DFT results

ferroelectric orthorhombic HfO2, Ti–Si complex (Ti_Hf–Si_Hf), charge -3, spin 3/2, about C1 symmetry, nucleus: Ti with 7 O at 2.19 to 2.40 Å, part of the defect and with the most spin
functional: PBEsol on HSE06 geometries
remark: a state with opposed spins is lower; the ground state is unsure; the electron may be partly the host's own
spin density integrated over the atom's Voronoi cell: 1.479 electrons